Computed values

Formula, Space group, Case, Theory, Remark, Substitution energy [eV]
6R-tantalum diselenide, -, "Ti substitutional on Ta (TiTa) (site 1 of 2), site fraction 1/8", MACE-MPA-0 (machine-learned potential), doubtful: it includes the strain energy of another functional's geometry, -1.05
La5Au, P4/mmm, "Zr substitutional on La (ZrLa) (next to 12 La), site fraction 1/20", PBEsol, -, 0.57
RuAlO4, P21/c, "S substitutional on O (SO) (next to 2 Al and 1 Ru), site fraction 1/24", MACE-MPA-0 (machine-learned potential), -, 3.07
Cd6S5Se, P-4m2, "Zn substituting for Cd (site 1 of 3), 1 in 12", r2SCAN, -, -0.26